compound, symmetry, system, experimental value, method, remark, result
EuZn3Sn8, I41/amd, -, -, PBE+U, -, unit cell dimension a 12.39 Å; c-axis lattice parameter 8.446 Å
zinc-blende AlP, F-43m, -, "smallest direct gap = 3.62 eV (zincblende, 298 K)", GW (G0W0 from PBE), -, calculated min. direct gap 4.036 eV
tetragonal AlLi₂PTe, No. 123, -, -, PET-OMat-S (machine-learned potential), -, formation energy from the elements -0.5 eV atom⁻¹
trigonal ordered SnSe₁.₅Te₀.₅, No. 164, at the lattice parameters of Pt₂Se₃Te, -, r²SCAN, doubtful, density of electronic states g(E) within roughly 0.4 eV on either side of the Fermi level 0.263 states/eV per atom
hexagonal TiSiC₂, No. 186, -3% isotropic strain within the (0001) plane, -, PBEsol, -, lattice strain Δd/d_0 of the (0001) planes 2.871 %
monoclinic AlY₆N₇, No. 12, -, -, SevenNet-l3i5 (machine-learned potential), -, bulk modulus B 156 GPa
monoclinic Pb₃Si₅C₄Ge₄, No. 6, -, -, PBE, -, density of electronic states g(E) within roughly 0.4 eV on either side of the Fermi level 0.314 states/eV per atom
BaSrFe4Se6, Amm2, spins alternating (001) planes, -, PBE, -, magnetization M 0.0 μB per atom
trigonal Hg₂AsBr, No. 156, -, -, r²SCAN, -, density of electronic states g(E) within roughly 0.2 eV on either side of the Fermi level 0.133 states/eV per atom
monoclinic Mn₃Zn₂O₈, No. 12, -, -, WC, -, volume 10 Å³ per atom
orthorhombic NbZrPbSnO₆, No. 44, -, -, optB88-vdW, -, calculated energy gap 0.0 eV
Ge3Si11, R3m, -0.5% uniaxial strain along [0001], -, PBEsol, -, volume 20 Å³ per atom
ScNi6AsP3, P-6m2, "+2.4% uniaxial strain along [0001], other dimensions held", -, PBE, -, density of electronic states g(E) within roughly 0.4 eV on either side of the Fermi level 0.579 states/eV per atom; strain energy E_s 5.067 meV/atom; uniaxial normal stress (compression negative) 5.555 GPa
gallium(II) selenide (GaSe), -, atomically thin sheet, -, PBE0@PBE, -, calculated energy gap 3.5 eV
trigonal Sn₂CuAu, No. 164, +1% isotropic strain within the (0001) plane, -, PBEsol, -, unit cell dimension a 4.273 Å; c-axis lattice parameter 15.68 Å; mass density 10.00 g cm⁻³; mean nearest-neighbour distance 2.662 Å; shortest center-to-vertex distance in the Au coordination polyhedron 2.594 Å; maximum distance from Au to its first-shell neighbors 2.846 Å
tetragonal ordered Sc₀.₅Al₀.₅N, No. 123, -2% isotropic strain within the (110) plane, -, PBEsol, -, calculated min. direct gap 0.528 eV